compound	space group	theory	magnetic moment [μB/atom]
tetragonal NbScAs₂	I4₁/amd	r²SCAN	0.00
tetragonal Co₂SrP₂	I4/mmm	LDA	0.00
GaCsS₂-mC16	-	r²SCAN	0.00
tetragonal YSeS	P4/nmm	GGA-PBE	0.00
MoRh2B2	P31	r²SCAN	0.00
hexagonal AlCaSi	P6₃/mmc	r2SCAN+rVV10	0.00
IrPS	Pca21	r²SCAN	0.00
Li5Pt3Sb3	P63/mmc	r²SCAN	0.00
Cs2NaBiBr6	Fm-3m	GGA-PBEsol	0.00
CaMgSi2N4	I-4	r²SCAN	0.00
NH4Na2I3	Imm2	r²SCAN	0.00
pre-perovskite lead titanium oxide	-	HSE06	0.00